Simulation summary

Within PBEsol, CN₄OZr₆ (C2) (biaxial ε_∥ = +1.5%, (001) plane) is found to have a D(E) averaged from about 0.4 eV below to about 0.4 eV above E_F of 0.311 states/eV per atom, a strain energy per atom of 7.398 meV/atom and an average in-plane stress (tensile positive) of 6.433 GPa. Within PET-OMat-S (machine-learned potential), Rb2PtBrCl2I (Amm2) is found to have a B_0 of 9 GPa. Within PET-OMat-S (machine-learned potential), cadmium mercury zinc selenide (Cd₃HgZn₄Se₈) (R3m) is found to have a stiffness matrix element C44 of 17.69 GPa, a ν_VRH of 0.319, a longitudinal acoustic velocity (polycrystalline average) of 3.666 km s⁻¹, a v_t (polycrystal) of 1.891 km s⁻¹ and a Debye temperature from elastic constants of 210.6 K. Within vdW-DF-C09, intermetallic AuCu₄ (I4/mmm) (remark: doubtful: it includes the strain energy of another functional's geometry) is found to have a formation energy per atom of 0.02 eV/atom.